Calculated properties

Q: What does r2SCAN give for an O atom (bonded to 2 Ga and 1 Zn at 1.82 to 2.00 Å) in amorphous mixed oxide of indium, gallium and zinc in the atomic proportions 1:2:1 (defect-free, quenched sample 2) (remark: such values missed their lab check; a learned potential made the glass)?
A: The ¹⁷O quadrupole coupling C_Q (eQV_zz/h) is -4.05 MHz and the electric field gradient asymmetry parameter is 0.84.

Task: estimate the LAK on r2SCAN geometries result for an O atom (bonded to 1 In, 2 Ga and 1 Zn; 2.78 Å from the defect) at an O vacancy holding one H (charge -1; as H on metal; the missing O was bonded to 2 Ga and 1 Zn; nearest metals Ga at 1.6 Å, Zn at 1.7 Å, Ga at 2.1 Å, Ga at 3.1 Å and Zn at 3.5 Å) in a-InGaZnO₄ (cooling rate 3 K/ps) (remark: such values missed their lab check; a learned potential made the glass; it may ionize in a larger cell; metals trap two of the electrons, and in HSE06 such forms are almost never as stable as charge +1).
Answer: ¹⁷O quadrupole coupling C_Q (eQV_zz/h) 2.50 MHz